* TiPBr in P-6m2, +1.5% biaxial strain in the (0001) plane: LDA lowest optical-branch frequency at the BZ center (negative for an imaginary mode) 13.69 cm^-1
* WMoSi4 in Cmmm, +3% biaxial strain in the (100) plane: LDA lowest optical-branch frequency at the BZ center (negative for an imaginary mode) 164.3 cm^-1
* marcasite-type RuSb2, -1% biaxial strain in the (001) plane: PET-OMat-S+D3(BJ) (machine-learned potential) lowest optical-branch frequency at the BZ center (negative for an imaginary mode) 87.72 cm^-1
* HfZr2VN2 in Amm2: SevenNet-l3i5 (machine-learned potential) lowest optical-branch frequency at the BZ center (negative for an imaginary mode) 27.27 cm^-1
* ordered CdS0.5Se0.5 in P3m1: PBE lowest optical-branch frequency at the BZ center (negative for an imaginary mode) 38.31 cm^-1
* stibiocolumbite (SbNbO4), -1% biaxial strain in the (001) plane: PBEsol lowest optical-branch frequency at the BZ center (negative for an imaginary mode) 51.03 cm^-1, orientationally averaged electronic relative permittivity εr,∞ 6.495, long-wavelength index of refraction (isotropic average) 2.548; vs measured: unstrained SbNbO4 (stibiocolumbite, Pna21): refractive index 2.44 (at 589 nm, middle principal value)
* CsCa2Nb3O10 in P4/mmm: MACE-MPA-0 (machine-learned potential) lowest optical-branch frequency at the BZ center (negative for an imaginary mode) -106.2 cm^-1
* Al2NP in P-4m2, +0.8% biaxial strain in the (110) plane: PBE lowest optical-branch frequency at the BZ center (negative for an imaginary mode) 208.5 cm^-1
* CdZn2Te3 in P3m1: r2SCAN lowest optical-branch frequency at the BZ center (negative for an imaginary mode) 31.50 cm^-1, orientationally averaged electronic relative permittivity εr,∞ 7.809, long-wavelength index of refraction (isotropic average) 2.795
* Ca2PdHgO4 in P4/mmm: SevenNet-0 (machine-learned potential) lowest optical-branch frequency at the BZ center (negative for an imaginary mode) -145.3 cm^-1
* Co2HfSi2 in I4/mmm, +0.8% uniaxial strain along [001]: PET-OMAD-S (machine-learned potential) lowest optical-branch frequency at the BZ center (negative for an imaginary mode) 131.6 cm^-1
* InAlPAs in P3m1: RPBE lowest optical-branch frequency at the BZ center (negative for an imaginary mode) 70.54 cm^-1